Relaxed structures from a DFT study of these cases:
- a 2-atom Bi cluster on β-Si3N4(10-10) with 4.5 NH2 and 4.5 NH per nm²
- a single Bi adatom on β-Si3N4(10-10) with 4.5 NH2 and 4.5 NH per nm²
- a 3-atom Bi cluster on β-Si3N4(10-10) with 4.5 NH2 and 4.5 NH per nm²
- a 4-atom Bi cluster on β-Si3N4(10-10) with 4.5 NH2 and 4.5 NH per nm²
- a 5-atom Bi cluster on β-Si3N4(10-10) with 4.5 NH2 and 4.5 NH per nm²
- a 6-atom Bi cluster on β-Si3N4(10-10) with 4.5 NH2 and 4.5 NH per nm²

They can include metastable forms and reference structures, such as a clean host or a free molecule. Learned potentials proposed many of the starting structures, and made any amorphous part.

A slab (Bi6H30N54Si36), relaxed in PBEsol with the first 48 atoms held:
126
Lattice="11.5584 0 0 -1.5723 11.451 0 0 0 27.6" pbc="T T F"
H 10.956 0.417 2
H 8.768 2.326 2
H 6.58 4.234 2
H 4.391 6.142 2
H 2.203 8.051 2
H 0.014 9.96 2
H 4.838 0.961 3.159
H 2.649 2.87 3.159
H 0.461 4.778 3.159
H 9.831 6.686 3.159
H 7.642 8.595 3.159
H 5.454 10.504 3.159
Si 10.872 0.317 3.477
Si 8.683 2.225 3.477
Si 6.495 4.134 3.477
Si 4.306 6.042 3.477
Si 2.118 7.951 3.477
Si -0.071 9.859 3.477
N 5.232 0.477 3.956
N 9.247 0.663 3.975
N 3.044 2.386 3.956
N 7.058 2.571 3.975
N 0.855 4.294 3.956
N 4.87 4.48 3.975
N 10.225 6.203 3.956
N 2.681 6.388 3.975
N 8.037 8.111 3.956
N 0.493 8.297 3.975
N 5.848 10.02 3.956
N 9.863 10.205 3.975
N 0.355 1.511 4.179
N 9.725 3.42 4.179
N 7.536 5.328 4.179
N 5.348 7.237 4.179
N 3.159 9.145 4.179
N 0.971 11.054 4.179
Si 1.998 1.186 4.629
Si -0.19 3.095 4.629
Si 9.18 5.004 4.629
Si 6.991 6.912 4.629
Si 4.803 8.82 4.629
Si 2.614 10.729 4.629
Si 6.138 1.516 4.997
Si 3.95 3.425 4.997
Si 1.761 5.333 4.997
Si -0.427 7.242 4.997
Si 8.943 9.15 4.997
Si 6.754 11.059 4.997
N 7.264 0.606 5.956
N 5.072 2.514 5.957
N 2.883 4.424 5.96
N 0.691 6.329 5.957
N 10.057 8.231 5.952
N 7.871 10.144 5.955
N 2.115 1.276 6.359
N -0.072 3.18 6.365
N 9.303 5.097 6.367
N 7.115 7.002 6.361
N 4.926 8.916 6.355
N 2.734 10.826 6.353
Si 3.253 0.373 7.316
Si 1.071 2.283 7.322
Si 10.444 4.199 7.323
Si 8.257 6.114 7.324
Si 6.064 8.017 7.314
Si 3.875 9.928 7.308
Si 7.396 0.743 7.686
Si 5.201 2.647 7.687
Si 3.013 4.566 7.693
Si 0.826 6.48 7.691
Si 10.204 8.387 7.679
Si 8.008 10.283 7.686
N 9.653 9.967 8.147
N 9.041 0.42 8.181
N 6.849 2.328 8.165
N 4.662 4.235 8.174
N 2.469 6.15 8.183
N 0.286 8.07 8.15
N 4.152 1.451 8.297
N 1.965 3.363 8.311
N -0.211 5.265 8.321
N 9.172 7.173 8.301
N 6.966 9.081 8.297
N 4.777 10.997 8.29
N 0.188 1.256 8.428
N 9.544 3.167 8.414
N 7.368 5.091 8.441
N 5.168 6.982 8.395
N 2.982 8.904 8.388
N 0.796 10.808 8.412
Si 10.111 1.587 8.86
Si 7.903 3.5 8.863
Si 5.72 5.408 8.862
Si 3.536 7.337 8.858
Si 1.354 9.228 8.883
Si -0.84 11.115 8.878
H 0.084 4.861 9.21
H 4.214 1.217 9.294
H 2.128 3.055 9.276
H 9.227 6.96 9.295
H 6.929 8.943 9.313
H 4.726 10.862 9.306
N 7.807 3.255 10.591
N 5.545 5.324 10.637
N 3.525 7.152 10.598
N 1.312 8.945 10.595
N -0.937 10.809 10.569
N 10.017 1.537 10.65
H 4.703 5.97 10.803
H 9.259 2.243 10.864
H 6.954 2.799 10.935
H 10.911 1.884 11.029
H 2.571 7.282 10.967
H 4.107 7.883 11.037
H 0.4 9.255 10.963
H 9.731 10.499 10.97
H 6.344 5.796 11.083
H 2.033 9.478 11.095
H 8.014 4.06 11.185
H -0.42 11.415 11.213
Bi 4.338 1.067 12.184
Bi 7.527 8.737 12.187
Bi 5.076 10.466 12.15
Bi 2.027 2.96 12.253
Bi 9.314 0.112 12.633
Bi 4.678 3.962 12.63

A slab (Bi6H30N54Si36), relaxed in rev-vdW-DF2 with the first 48 atoms held:
126
Lattice="11.5584 0 0 -1.5723 11.451 0 0 0 27.6" pbc="T T F"
H 10.956 0.417 2
H 8.768 2.326 2
H 6.58 4.234 2
H 4.391 6.142 2
H 2.203 8.051 2
H 0.014 9.96 2
H 4.838 0.961 3.159
H 2.649 2.87 3.159
H 0.461 4.778 3.159
H 9.831 6.686 3.159
H 7.642 8.595 3.159
H 5.454 10.504 3.159
Si 10.872 0.317 3.477
Si 8.683 2.225 3.477
Si 6.495 4.134 3.477
Si 4.306 6.042 3.477
Si 2.118 7.951 3.477
Si -0.071 9.859 3.477
N 5.232 0.477 3.956
N 9.247 0.663 3.975
N 3.044 2.386 3.956
N 7.058 2.571 3.975
N 0.855 4.294 3.956
N 4.87 4.48 3.975
N 10.225 6.203 3.956
N 2.681 6.388 3.975
N 8.037 8.111 3.956
N 0.493 8.297 3.975
N 5.848 10.02 3.956
N 9.863 10.205 3.975
N 0.355 1.511 4.179
N 9.725 3.42 4.179
N 7.536 5.328 4.179
N 5.348 7.237 4.179
N 3.159 9.145 4.179
N 0.971 11.054 4.179
Si 1.998 1.186 4.629
Si -0.19 3.095 4.629
Si 9.18 5.004 4.629
Si 6.991 6.912 4.629
Si 4.803 8.82 4.629
Si 2.614 10.729 4.629
Si 6.138 1.516 4.997
Si 3.95 3.425 4.997
Si 1.761 5.333 4.997
Si -0.427 7.242 4.997
Si 8.943 9.15 4.997
Si 6.754 11.059 4.997
N 7.263 0.604 5.961
N 5.071 2.513 5.96
N 2.883 4.422 5.964
N 0.69 6.325 5.961
N 10.055 8.227 5.953
N 7.871 10.144 5.958
N 2.115 1.273 6.364
N -0.072 3.181 6.368
N 9.301 5.097 6.37
N 7.108 6.999 6.366
N 4.916 8.908 6.362
N 2.726 10.816 6.361
Si 3.252 0.371 7.329
Si 1.073 2.284 7.33
Si 10.445 4.2 7.33
Si 8.256 6.113 7.33
Si 6.059 8.014 7.324
Si 3.869 9.922 7.323
Si 7.402 0.746 7.695
Si 5.207 2.652 7.694
Si 3.021 4.571 7.699
Si 0.835 6.486 7.695
Si 10.211 8.392 7.681
Si 8.014 10.29 7.69
N 0.295 8.079 8.148
N 9.661 9.974 8.141
N 9.049 0.427 8.196
N 6.857 2.332 8.174
N 4.671 4.242 8.183
N 2.478 6.157 8.187
N 4.167 1.446 8.304
N 1.98 3.359 8.313
N -0.204 5.27 8.318
N 9.17 7.183 8.304
N 6.97 9.085 8.299
N 4.784 10.993 8.297
N 0.194 1.263 8.445
N 9.552 3.176 8.435
N 5.175 6.992 8.43
N 2.99 8.912 8.434
N 0.802 10.815 8.449
N 7.377 5.095 8.457
Si 10.119 1.596 8.885
Si 7.909 3.503 8.883
Si 5.73 5.412 8.885
Si 3.538 7.335 8.893
Si 1.353 9.227 8.914
Si -0.841 11.119 8.893
H 4.222 1.222 9.302
H 2.086 3.099 9.298
H -0.039 4.968 9.278
H 9.153 7.029 9.311
H 6.888 8.982 9.315
H 4.723 10.866 9.312
N 7.802 3.254 10.609
N 3.506 7.114 10.628
N 1.271 8.908 10.62
N -0.991 10.79 10.58
N 10.054 1.534 10.679
N 5.588 5.3 10.663
H 9.357 2.265 10.936
H 6.967 2.771 10.949
H 4.768 5.933 10.868
H 9.668 10.463 10.938
H 2.552 7.124 11.001
H 0.363 9.195 11.001
H 10.974 1.796 11.056
H 6.406 5.737 11.107
H 4.027 7.853 11.119
H 8.001 4.049 11.217
H 2 9.369 11.171
H -0.513 11.384 11.261
Bi 3.874 1.064 12.145
Bi 7.236 8.756 12.19
Bi 4.881 10.671 12.201
Bi 1.873 3.334 12.31
Bi 9.23 0.109 12.718
Bi 4.676 3.863 12.688

A slab (Bi6H30N54Si36), relaxed in PBEsol with the first 48 atoms held:
126
Lattice="11.5584 0 0 -1.5723 11.451 0 0 0 27.6" pbc="T T F"
H 10.956 0.417 2
H 8.768 2.326 2
H 6.58 4.234 2
H 4.391 6.142 2
H 2.203 8.051 2
H 0.014 9.96 2
H 4.838 0.961 3.159
H 2.649 2.87 3.159
H 0.461 4.778 3.159
H 9.831 6.686 3.159
H 7.642 8.595 3.159
H 5.454 10.504 3.159
Si 10.872 0.317 3.477
Si 8.683 2.225 3.477
Si 6.495 4.134 3.477
Si 4.306 6.042 3.477
Si 2.118 7.951 3.477
Si -0.071 9.859 3.477
N 5.232 0.477 3.956
N 9.247 0.663 3.975
N 3.044 2.386 3.956
N 7.058 2.571 3.975
N 0.855 4.294 3.956
N 4.87 4.48 3.975
N 10.225 6.203 3.956
N 2.681 6.388 3.975
N 8.037 8.111 3.956
N 0.493 8.297 3.975
N 5.848 10.02 3.956
N 9.863 10.205 3.975
N 0.355 1.511 4.179
N 9.725 3.42 4.179
N 7.536 5.328 4.179
N 5.348 7.237 4.179
N 3.159 9.145 4.179
N 0.971 11.054 4.179
Si 1.998 1.186 4.629
Si -0.19 3.095 4.629
Si 9.18 5.004 4.629
Si 6.991 6.912 4.629
Si 4.803 8.82 4.629
Si 2.614 10.729 4.629
Si 6.138 1.516 4.997
Si 3.95 3.425 4.997
Si 1.761 5.333 4.997
Si -0.427 7.242 4.997
Si 8.943 9.15 4.997
Si 6.754 11.059 4.997
N 10.06 8.239 5.949
N 7.871 10.148 5.95
N 7.252 0.601 5.953
N 5.064 2.51 5.953
N 2.876 4.419 5.952
N 0.686 6.327 5.951
N 2.127 1.266 6.365
N -0.058 3.178 6.365
N 9.312 5.087 6.364
N 7.122 6.996 6.365
N 4.934 8.904 6.365
N 2.741 10.807 6.365
Si 3.241 0.342 7.323
Si 1.054 2.252 7.322
Si 10.423 4.159 7.32
Si 8.23 6.066 7.318
Si 6.041 7.976 7.323
Si 3.855 9.882 7.323
Si 7.367 0.72 7.686
Si 5.179 2.631 7.687
Si 2.992 4.539 7.685
Si 0.805 6.448 7.683
Si 10.176 8.357 7.68
Si 7.983 10.262 7.683
N 8.999 0.382 8.172
N 6.811 2.292 8.172
N 4.623 4.203 8.17
N 2.434 6.112 8.165
N 0.248 8.021 8.166
N 9.616 9.926 8.166
N 4.14 1.412 8.338
N 1.95 3.322 8.34
N -0.24 5.233 8.343
N 9.149 7.125 8.345
N 6.975 9.021 8.344
N 4.765 10.947 8.331
N 0.157 1.206 8.383
N 9.527 3.114 8.381
N 7.337 5.021 8.376
N 5.147 6.929 8.378
N 2.964 8.841 8.39
N 0.774 10.749 8.39
Si 10.086 1.542 8.87
Si 7.897 3.451 8.874
Si 5.711 5.359 8.88
Si 3.523 7.263 8.878
Si 1.335 9.174 8.877
Si -0.855 11.084 8.87
H 9.704 6.543 8.991
H 7.527 8.437 8.992
H 4.587 0.908 9.11
H 2.413 2.809 9.097
H 0.233 4.712 9.089
H 5.165 10.471 9.147
N 10.029 1.299 10.59
N 7.847 3.2 10.591
N 5.671 5.11 10.592
N 3.472 6.996 10.587
N 1.288 8.917 10.589
N -0.929 10.837 10.588
H 6.91 3.448 10.946
H 9.109 1.605 10.951
H 4.752 5.393 10.964
H 2.543 7.227 10.965
H 0.377 9.161 11
H 9.73 11.178 10.963
H 10.745 1.83 11.094
H 8.515 3.789 11.097
H 6.389 5.649 11.094
H 4.171 7.538 11.112
H 2.028 9.392 11.111
H -0.17 11.283 11.109
Bi 9.149 7.982 11.765
Bi 6.703 9.803 11.794
Bi 7.856 6.174 13.836
Bi 5.419 7.991 13.866
Bi 9.559 8.49 14.702
Bi 7.119 10.303 14.733

A slab (Bi6H30N54Si36), relaxed in rev-vdW-DF2 with the first 48 atoms held:
126
Lattice="11.5584 0 0 -1.5723 11.451 0 0 0 27.6" pbc="T T F"
H 10.956 0.417 2
H 8.768 2.326 2
H 6.58 4.234 2
H 4.391 6.142 2
H 2.203 8.051 2
H 0.014 9.96 2
H 4.838 0.961 3.159
H 2.649 2.87 3.159
H 0.461 4.778 3.159
H 9.831 6.686 3.159
H 7.642 8.595 3.159
H 5.454 10.504 3.159
Si 10.872 0.317 3.477
Si 8.683 2.225 3.477
Si 6.495 4.134 3.477
Si 4.306 6.042 3.477
Si 2.118 7.951 3.477
Si -0.071 9.859 3.477
N 5.232 0.477 3.956
N 9.247 0.663 3.975
N 3.044 2.386 3.956
N 7.058 2.571 3.975
N 0.855 4.294 3.956
N 4.87 4.48 3.975
N 10.225 6.203 3.956
N 2.681 6.388 3.975
N 8.037 8.111 3.956
N 0.493 8.297 3.975
N 5.848 10.02 3.956
N 9.863 10.205 3.975
N 0.355 1.511 4.179
N 9.725 3.42 4.179
N 7.536 5.328 4.179
N 5.348 7.237 4.179
N 3.159 9.145 4.179
N 0.971 11.054 4.179
Si 1.998 1.186 4.629
Si -0.19 3.095 4.629
Si 9.18 5.004 4.629
Si 6.991 6.912 4.629
Si 4.803 8.82 4.629
Si 2.614 10.729 4.629
Si 6.138 1.516 4.997
Si 3.95 3.425 4.997
Si 1.761 5.333 4.997
Si -0.427 7.242 4.997
Si 8.943 9.15 4.997
Si 6.754 11.059 4.997
N 7.251 0.599 5.957
N 5.062 2.507 5.957
N 2.873 4.416 5.955
N 0.684 6.326 5.956
N 10.06 8.239 5.954
N 7.871 10.148 5.954
N 2.124 1.265 6.369
N -0.063 3.176 6.369
N 9.307 5.084 6.368
N 7.117 6.993 6.369
N 4.929 8.901 6.369
N 2.738 10.805 6.368
Si 3.246 0.348 7.331
Si 1.059 2.259 7.33
Si 10.427 4.166 7.33
Si 8.234 6.072 7.328
Si 6.045 7.982 7.332
Si 3.859 9.889 7.332
Si 7.379 0.734 7.692
Si 5.192 2.644 7.692
Si 3.004 4.553 7.689
Si 0.816 6.462 7.689
Si 10.187 8.37 7.687
Si 7.996 10.277 7.688
N 9.017 0.402 8.175
N 6.828 2.311 8.173
N 4.64 4.223 8.168
N 2.451 6.132 8.161
N 0.262 8.039 8.175
N 9.632 9.945 8.174
N 4.145 1.429 8.334
N 1.956 3.341 8.335
N -0.234 5.25 8.339
N 9.149 7.145 8.339
N 6.974 9.044 8.338
N 4.77 10.965 8.326
N 0.172 1.226 8.417
N 9.542 3.136 8.418
N 7.353 5.041 8.416
N 5.164 6.95 8.419
N 2.979 8.86 8.426
N 0.789 10.767 8.422
Si 10.098 1.558 8.895
Si 7.907 3.464 8.901
Si 5.72 5.371 8.905
Si 3.531 7.276 8.901
Si 1.346 9.188 8.904
Si -0.843 11.099 8.895
H 9.622 6.611 9.074
H 7.445 8.508 9.073
H 4.491 0.994 9.19
H 2.319 2.894 9.178
H 0.143 4.791 9.17
H 5.07 10.557 9.214
N 10.034 1.295 10.617
N 7.84 3.183 10.616
N 5.66 5.092 10.616
N 3.457 6.975 10.608
N 1.291 8.916 10.618
N -0.918 10.839 10.616
H 9.115 1.569 10.988
H 6.903 3.397 10.979
H 4.739 5.343 10.994
H 2.525 7.174 10.987
H 0.383 9.138 11.037
H 9.744 11.159 11.003
H 10.743 1.818 11.138
H 8.502 3.755 11.149
H 6.371 5.614 11.142
H -0.162 11.277 11.148
H 4.142 7.505 11.159
H 2.028 9.374 11.157
Bi 9.11 7.95 11.785
Bi 6.642 9.802 11.824
Bi 7.824 6.151 13.901
Bi 5.367 7.997 13.943
Bi 9.562 8.49 14.734
Bi 7.104 10.331 14.777
